Simulation summary

Calculations on the barium yttrium silver sulfide BaYAgS3 [Cmcm] with PBEsol (remark: without LO-TO splitting) yield a highest zone-center phonon frequency of 290 cm-1.
Calculations on Zn2SeS [Cm] with EV93 yield a theoretical band gap of 2.42 eV.
Calculations on intermetallic RuNiSn4 [R-3m] with HSE06 yield a volume of 20.4 Å³/atom.
With HSE12s, we obtain for MoPt2Au [P4/mmm] (remark: without LO-TO splitting) a highest zone-center phonon frequency of 232 cm-1.
Calculations on intermetallic Ti4AuAg [P4/mmm] with MACE-MPA-0 (machine-learned potential) yield a formation energy of -0.20 eV/atom.
With r²SCAN, we obtain for intermetallic MoPt3Al2 [P4/mmm] (constrained to the MoRh3Al2 lattice) a theoretical band gap of 0.00 eV.
Calculations on InGa4PSb4 [R3m] with optPBE-vdW yield a density of states within about 0.2 eV of the Fermi level of 0.076 states/eV per atom.
Calculations on Y3GeS2 [P-3m1] with r²SCAN yield a volume of 22.8 Å³/atom.